Calculated properties

compound  symmetry  functional  result
orthorhombic In₅Pt₃Ba₂  Ibam  DFT (r2SCAN)  average Bader charge of Ba 1.31 e; average Bader charge of Pt -1.28 e; average Bader charge of In 0.24 e
BaSrAu4  Immm  DFT (r2SCAN)  ρ × λ (worst axis) 34.7 ×10⁻¹⁶ Ω m²
orthorhombic CuGe₃P₄  Pmn2₁  DFT (r2SCAN)  real part ε1 of the complex permittivity for 633 nm light 15; ε″(633 nm) 7.7
HgBiAs  Cmcm  r2SCAN+rVV10  Hg 5d partial density of states at the Fermi level per eV per Hg atom 0.012; Bi 6s partial density of states at the Fermi level per eV per Bi atom 0.030; Bi 6p partial density of states at the Fermi level per eV per Bi atom 0.32; As 4s partial density of states at the Fermi level per eV per As atom 0.021; As 4p partial density of states at the Fermi level per eV per As atom 0.34
orthorhombic AlInZnF₆  Imma  hybrid DFT (HSE06)  calculated smallest direct gap 5.10 eV; calculated band gap with SOC 4.98 eV
monoclinic MoTl₃Cl₇  Cm  r2SCAN+U+rVV10  average volume per atom 30.1 Å3/atom
hexagonal Ga₅IrSc₃  P6̄2m  DFT (r2SCAN)  electronic density of states N(EF) with SO coupling 0.29 per eV per atom
Sr2CuPoO6  I4/m  hybrid DFT (HSE06)  calculated smallest direct gap 1.24 eV; calculated band gap with SOC 1.15 eV